Computed values

compound, case, functional, remark, screening part of ΔBE(Ge 2p) vs. avg. BE inside defect-free Si₀.₇₅Ge₀.₂₅ [eV]
SiO₂ on (001)-oriented Si₀.₇₅Ge₀.₂₅ strained to match the silicon lattice, Ge atom (bonded to 3 Si at 2.40 to 2.55 Å; 2.0 Å from the defect's centre; 7.3 Å into the Si0.75Ge0.25 from the interface) at a Ge vacancy (charge 0; 6.3 Å into the Si0.75Ge0.25 from the interface) in a stack, PBEsol ΔSCF on HSE06 geometries, atoms' shifts narrowly missed their lab check; one small model of the interface; the alloy is an ordered stand-in, -0.30